The reaction Ga* + F* + HI(g) → GaI* + HF(g) at a top Ga atom (originally bonded to 3 F and 2 O) on F-terminated β-Ga2O3(010) (11.6 F/nm²) (periodic surface cell, 1.37 nm² in area) was studied in HSE06-D3(BJ)//r2SCAN+rVV10 (remark: not checked against measurements; the surface is metastable, as it has a lower form), where its reaction energy of ligand uptake equals -1.01 eV.

the reaction of adsorbed Ta(NH)F3 with adsorbed H to form adsorbed Ta(NH)F2 and HF on the N-terminated (10-11) surface of ε-TaN was studied in rev-vdW-DF2 (remark: this method missed its lab check; only an estimate, as no saddle converged; a reactant or product has no intact minimum), where its activation barrier with respect to the separately adsorbed reactants equals 2.77 eV.

Within ωB97M-V without VV10//ωB97X-D3(BJ), gaseous Al(SH)3 (name: tris(sulfanyl)aluminium) (remark: not checked against measurements) is found to have an isotropic static electronic polarizability of 13.4 Å3.

An In atom (bonded to 6 O at 2.09 to 2.51 Å) in indium zinc oxide (amorphous, 2 In per 1 Zn) (defect-free quenched configuration #1) was studied in HSE06 on r2SCAN geometries (remark: such values missed their lab check, which had only other elements; a learned potential made the glass), where its C_Q(¹¹⁵In) equals 262 MHz.

C2H4* + O* → CH2CH* + OH* on Ru(0001) was studied in harmonic transition-state theory on optB88-vdW//rev-vdW-DF2 (remark: the same calculation in rev-vdW-DF2 missed its lab check on barriers), where its log10 k_fwd (s⁻¹ per site, unit coverages) at 200 °C equals -1.2, its log10 k_fwd (s⁻¹ per site, unit coverages) at 300 °C equals 1.4, its log10 k_fwd (s⁻¹ per site, unit coverages) at 400 °C equals 3.2 and its log10 of the reverse rate constant in s⁻¹ at 300 °C, per site at unit coverages equals 4.4.

wurtzite AlN with B on 16.7% of the cation sites and Lu on 16.7% of the cation sites (stress-free, one quasi-random Al32B8Lu8N48 cell) was studied in HSE (remark: not checked against measurements), where its unit-cell dimension a equals 3.163 Å and its c-axis lattice parameter equals 4.918 Å.

the reaction Me-amd* → CH3CNCH3* + CH3N* on Al-terminated θ-CuAl2(001) (Me-amd: N,N'-dimethylacetamidinate) was studied in harmonic transition-state theory on optB88-vdW//rev-vdW-DF2 (remark: the same calculation in rev-vdW-DF2 missed its lab check on barriers), where its base-10 logarithm of the forward reaction rate constant in s⁻¹ at 200 °C equals 9.5, its base-10 logarithm of the forward reaction rate constant in s⁻¹ at 300 °C equals 10.1, its base-10 logarithm of the forward reaction rate constant in s⁻¹ at 400 °C equals 10.4 and its log10 of the reverse rate constant in s⁻¹ at 300 °C, per site at unit coverages equals 3.1.

a free-standing slab model of the anatase (I41/amd) TiO2 (101) surface containing 4 cation layers (2×1 supercell, 2 × (NH substituted for O) per 39 Å² cell on each surface) was studied in r2SCAN+rVV10 (remark: not checked against measurements), where its average bond length of 3-fold coordinated surface N equals 1.89 Å, its mean QTAIM charge of surface N with 3 nearest-neighbour cations equals -1.34 e, its mean cation–NH2 bond distance for 2-fold coordinated NH2 at the surface equals 2.13 Å, its mean Bader charge of surface μ_2-NH2 equals -0.53 e, its average bond length of 2-fold coordinated surface O equals 1.84 Å and its mean QTAIM charge of surface O with 2 nearest-neighbour cations equals -1.07 e.